DFT results

[PET-MAD, on structures that it relaxed and DFT didn't] Ni3Pt2 [P-1], (01-1) surface (remark: on (01−1), next to Ni): barrier to splitting gaseous CO by a learned potential, which relaxed the structures = 0.63 eV, barrier to splitting adsorbed CO by a learned potential, which relaxed the structures = 3.04 eV, transition-state energy for splitting CO by a learned potential, which relaxed the structures = 0.63 eV
[PET-MAD, on structures that it relaxed and DFT didn't] Sc2Pd intermetallic [Fd-3m], (111) face (remark: on the Sc side of (111), with the saddle 3.27 eV below the gas): barrier to splitting gaseous CO by a learned potential, which relaxed the structures = 0.00 eV
[PET-MAD, on structures that it relaxed and DFT didn't] IrAl3 [P63/mmc], (11-20) surface (remark: on (11−20), with the saddle 0.33 eV below the gas): barrier to splitting gaseous CO by a learned potential, which relaxed the structures = 0.00 eV